First-principles data

crystal & space group & system & theory & remark & result \\
\hline
Nb7P4 & C2/m & - & optB88-vdW//rev-vdW-DF2 & not checked against measurements & harmonic formation enthalpy at 298 K relative to solid Nb and black P -0.849 eV atom⁻¹ \\
Ni(iPr-dad)2 adsorbed on Ni-terminated δ-Ni2Si(100) (axes b < a < c) & - & iPr-dad: 1,4-diisopropyl-1,4-diazabutadiene & detailed balance with unit sticking on optB88-vdW//rev-vdW-DF2 & the same calculation in rev-vdW-DF2 missed its lab check on binding energies & log10 k_des (s⁻¹) at 200 °C -4.5; log10 k_des (s⁻¹) at 300 °C -0.2; log10 k_des (s⁻¹) at 400 °C 2.8 \\
gaseous GeCl3 & - & name: trichlorogermyl radical & ωB97X-D3(BJ) & - & harmonic vibrational wavenumber (mode 1 of 6, in increasing order) 133 cm^-1; harmonic vibrational wavenumber (mode 2 of 6, in increasing order) 134 cm^-1; harmonic vibrational wavenumber (mode 3 of 6, in increasing order) 172 cm^-1; harmonic vibrational wavenumber (mode 4 of 6, in increasing order) 405 cm^-1; harmonic vibrational wavenumber (mode 5 of 6, in increasing order) 443 cm^-1; harmonic vibrational wavenumber (mode 6 of 6, in increasing order) 443 cm^-1 \\
the gas-phase dissociative ionization e⁻ + AgS → Ag + S⁺ + 2 e⁻ & - & - & B2GP-PLYP-D3(BJ)//ωB97X-D3(BJ) & not checked against measurements & thermochemical threshold at 0 K 12.48 eV \\
otherwise H-covered Si(001)-2×1 with rebonded SB steps & - & reaction GeCl2(g) → GeCl2* (addition to dangling bonds; the Ge atom bridges the two sites) at two neighbouring rebonded atoms at a step's foot (bare Si and bare Si), 4.73 nm² cell & rev-vdW-DF2//r²SCAN+rVV10 & r2SCAN+rVV10 missed its lab check on barriers; no saddle was found; other bonds change too & E_a (relative to the adsorbed state) 0.45 eV \\
amorphous InGaZnO4 of low density (5.24 g/cm³) & - & O atom (bonded to 3 In and 1 Ga; to 3 In without the defect; 3.69 Å from the defect) at interstitial H (charge -1; as a hydroxyl; nearest metals In at 2.6 Å, Zn at 2.6 Å, Ga at 3.0 Å, Ga at 3.0 Å and Ga at 3.1 Å) & LAK on r²SCAN geometries & such values missed their lab check; a learned potential made the glass; metals trap two of the electrons, and in HSE06 such forms are almost never as stable as charge +1 & C_Q(¹⁷O) 2.01 MHz \\
Cu & Fm-3m & free-standing 1.07 nm thick (100) film, 6 atomic layers, 300 K, current along [011] & DFT (r2SCAN) & not checked against measurements & ballistic conductance per width G/W at -0.2 eV relative to the Fermi level 15.5 G₀/nm; ballistic conductance per width G/W at -0.1 eV relative to the Fermi level 15.6 G₀/nm; ballistic conductance per width G/W at +0.1 eV relative to the Fermi level 15.9 G₀/nm; ballistic conductance per width G/W at +0.2 eV relative to the Fermi level 16.2 G₀/nm \\
interstitial Ca in amorphous Si3N4 & - & q = 0, mean over supercells & PBEsol on r²SCAN geometries & not checked against measurements; a learned potential made the glass; the guest binds to a flaw of the glass in some cells; a lower path may be missing & energy barrier to migrate 10 Å from the most stable site 4.72 eV \\
amorphous HfO2 with 6.7 OH per nm² & - & reaction O-H* + Hf(NEtMe)4 → O-Hf(NEtMe)3* + HNEtMe (Hf(NEtMe)4 = tetrakis(ethylmethylamido)hafnium) at a full inhibitor layer of acetylacetone (enol) (bound by Hacac + OH* → C5H7O2* + H2O; 3.3 per nm²), less one molecule per cell,, 1.19 nm² cell & rev-vdW-DF2//r²SCAN+rVV10 & not checked against measurements; one patch of a glass that a learned potential made & TS energy relative to separated reactants 1.05 eV; transition-state energy difference between the inhibited and uninhibited surfaces (inhibited − uninhibited, each at its best site) 2.81 eV; final-state energy with products adsorbed, relative to reactants at infinite separation 1.08 eV; reaction energy from the separated reactants to the separated products 1.28 eV \\
dissociative attachment process e + TiOI2 → O + TiI2⁻ in the gas phase & - & - & B2GP-PLYP-D3(BJ)//ωB97X-D3(BJ) & not checked against measurements; a ground state's spin is unsure & thermochemical threshold at 0 K 5.29 eV \\
loss of one I atom from adsorbed AlHI to the surface, forming AlH* and I*, on Al-terminated Al3Ta(110) & - & - & RPBE//rev-vdW-DF2 & - & activation energy from the adsorbed reactant 0.49 eV \\
amorphous InGaO_x (In/Ga = 3/1) & - & O atom (bonded to 3 In and 1 Ga; to 3 In without the defect; 2.96 Å from the defect) at an O vacancy holding one H (charge +1; as H on metal; the missing O was bonded to 3 In and 1 Ga; nearest metals In at 2.0 Å, In at 2.2 Å, In at 2.3 Å, Ga at 2.9 Å and In at 3.7 Å) & DFT (r2SCAN) & such values missed their lab check; a learned potential made the glass & C_Q(¹⁷O) -1.21 MHz; EFG asymmetry parameter η 0.71 \\
silanol-terminated SiO2 (α-cristobalite, (101) face) with 4.9 single ≡Si–OH sites per nm² & - & O atom (in C13H17HfO4; bonded to 2 O) of the adsorbed product of the step O-Hf(MeCp)2(OMe)* + O3 → O-Hf(MeCp)(OMe)(MeCpO3)* (earlier: Hf(MeCp)2Me(OMe) binds at O-H and loses Me as CH4), adsorbed at an areal density of 0.61/nm² & r²SCAN ΔSCF on r²SCAN+rVV10 geometries & its lab check passed, but had no case like this; the product may have lower forms; less sure, as electrons probably drifted into a level that the hole pulls down & oxygen 1s ionisation energy referred to the adsorbate-free surface's vacuum level after calibration against a single measured line 540.14 eV; O 1s binding energy shift relative to the substrate peak 2.16 eV; O 1s XPS shift due to final-state effects, measured from the substrate's own peak -0.77 eV \\
amorphous mixed oxide of indium, gallium and zinc in the atomic proportions 1:3:2 & - & O atom (neighbours Ga at 1.82 Å (which has 4 O), Zn at 2.03 Å (4 O), In at 2.13 Å (5 O), Zn at 2.37 Å (5 O)), defect-free melt-quenched model 4, after rearrangement to a lower-energy configuration, 1 eV broadening, energies calibrated against the measured peak of ZnO & LAK with a full core hole on r²SCAN geometries & such values missed their lab check; a learned potential made the glass & onset energy of the oxygen K-edge NEXAFS spectrum at the 0.25 Mb level 532.24 eV; centre of gravity of the oxygen K-edge X-ray absorption spectrum over 528–548 eV 538.40 eV; O K-edge XANES peak energy (peak 1 of 3) 534.3 eV; energy of the 2nd of 3 peaks in the O K-edge XANES 537.5 eV; O K-edge XAS peak energy E_peak (3rd of 3) 539.3 eV \\
amorphous mixed oxide of indium, gallium and zinc in the atomic proportions 3:1:2 & - & Ga atom (neighbours O at 1.82, 1.87 and 1.88 Å; H at 1.56 Å; nearest metal Zn at 2.91 Å; 1.56 Å from the defect) at interstitial H (charge -1; as H on metal; nearest metals Ga at 1.6 Å, Zn at 2.1 Å, In at 3.1 Å, Zn at 3.2 Å and In at 3.3 Å) & HSE06 ΔSCF on r²SCAN geometries & not checked against measurements; a learned potential made the glass; usually not the lowest form at this charge; includes a lasting rearrangement of the glass; without the cell's charged background, about 0.2 eV higher per unit of positive charge & Ga 2p XPS binding energy shift vs. the mean over Ga atoms in the defect-free film -0.24 eV \\
isolated neutral Pd–W diatomic system & - & ΔE = E_pair − ΣE_atom, lowest electronic state identified & scalar-relativistic Hartree-Fock & not checked against measurements; lacks spin-orbit coupling, which matters here & interaction potential at an internuclear distance of 1.8 Å 6.762 eV; interaction potential at an internuclear distance of 2 Å 2.695 eV; interaction potential at an internuclear distance of 2.2 Å 1.026 eV \\
m-ZrO2(-111) hydroxylated with 4.5 bridging OH nm⁻² & - & reaction Zr(NMe2)4 → Zr(NMe2)3* + NMe2* (Zr(NMe2)4 = tetrakis(dimethylamido)zirconium) at a full inhibitor layer of (dimethylamino)trimethylsilane (bound by SiMe3(NMe2) + H* → SiC3H9* + C2H7N; 3.0 per nm²), at a gas pressure of 10 Pa, in a 1.33 nm² simulation cell & transition-state theory on rev-vdW-DF2//r²SCAN+rVV10 & not checked against measurements; a higher saddle may lie on the way; from a constrained structure, not a true saddle; other bonds change too; with estimated vibrations & log10 of the reverse rate constant in s⁻¹ at 250 °C -3.9 \\
fluorinated anatase TiO2(001), with 4.7 terminal F per nm² & - & etch step HCl(g) → Cl (on 1 Ti) + H (on 1 O) (HCl splitting its H-Cl bond, starting over Ti and O), 1.28 nm² surface cell & transition-state theory on r²SCAN+rVV10 & not checked against measurements & log10 of the gas-surface reaction rate per open site in s⁻¹ at 1 Torr and 250 °C, gas phase as the initial state 4.2; log10 of the gas-surface reaction rate per open site in s⁻¹ at 1 Torr and 600 °C, gas phase as the initial state 3.9; log10 of the surface reaction rate constant in s⁻¹ at 25 °C, from the adsorbed state 10.8; log10 of the surface reaction rate constant in s⁻¹ at 250 °C, from the adsorbed state 11.7; log10 of the surface reaction rate constant in s⁻¹ at 600 °C, from the adsorbed state 12.1 \\
RuAl (ruthenium monoaluminide) & Pm-3m & Ti dissolved, rich limits from the elemental reference phases or the onset of spontaneous vacancy formation, neglecting secondary compound phases & PBEsol on r²SCAN geometries & the same calculation in r2SCAN missed its lab check; this route is in doubt & equilibrium E_a for Ru-vacancy-assisted diffusion from the ground-state site, Ru-rich 5.80 eV; activation energy for Al-vacancy-mediated diffusion at equilibrium under Ru-rich conditions, referenced to the most stable site 5.94 eV; activation energy for Ru-vacancy-mediated diffusion at equilibrium under Al-rich conditions, referenced to the most stable site 2.58 eV; equilibrium E_a for Al-vacancy-assisted diffusion from the ground-state site, Al-rich 7.73 eV \\
amorphous InZnO_x (In/Zn = 1/3) & - & Zn atom (neighbours O at 1.97, 2.01, 2.02 and 2.03 Å; H at 1.74 Å; nearest metal Zn at 2.86 Å; 1.74 Å from the defect) at interstitial H (charge 0; as H on metal; nearest metals Zn at 1.7 Å, Zn at 1.8 Å, Zn at 2.5 Å, Zn at 2.8 Å and Zn at 2.8 Å) & LAK on r²SCAN geometries & a learned potential made the glass; the structure isn't a minimum in HSE06; this form is never the stable one in HSE06 & integrated s spin density within the atom's PAW sphere -0.011 electrons; p-electron spin moment of the atom within its PAW sphere 0.000 electrons; atomic d spin population ρ_d within the PAW radius 0.076 electrons \\
zinc blende GaN with Er on 33.3% of the cation sites & - & stress-free, one quasi-random Ga32Er16N48 cell & HSE06 on r²SCAN+rVV10 geometries & not checked against measurements & E − E_wz 72.9 meV per formula unit \\
alpha-Al2O3 & R-3c & Si on Al's site, in its lowest form at each charge & hybrid DFT (HSE06) & not checked against measurements & minimum principal component of the elastic dipole tensor, charge state -1, Fermi level at the valence band maximum (positive for expansion) 5.7 eV; intermediate principal value of the elastic dipole tensor (positive = expansive) for charge state -1, Fermi level at the VBM 20.1 eV; largest elastic dipole eigenvalue at charge -1, Fermi energy at the valence-band maximum (positive if the lattice expands) 20.1 eV \\
NiSi & Pnma & Cl trapped at a vacancy of Ni, Cl next to 5 Ni and 1 Si, one Si atom moved from its own site to a site of Ni, including the vacancy's formation, Cl taken from Cl2 gas, removed Ni referred to the pure element & RPBE on rescaled r²SCAN geometries & not checked against measurements & heat of solution without zero-point correction 4.73 eV; solution energy including r2SCAN zero-point energy 4.76 eV \\
Si-site vacancy at the Si/Zr-terminated surface of the CrB-type ZrSi(001) slab & - & unreconstructed surface & DFT (r2SCAN) & not checked against measurements; may depend on the cell's size; uses lower magnetic states in which it wasn't relaxed; this ideal face wouldn't be stable in equilibrium & effective energy of formation at 300 °C with respect to the bulk stoichiometric crystal 1.70 eV \\